{"formula": "Bi3SbTe6", "sg": "R-3m", "xc": "MACE-MPA-0+D3(BJ) (machine-learned potential)", "remark": "without LO-TO splitting", "highest-frequency Γ mode without LO–TO splitting [cm-1]": 163}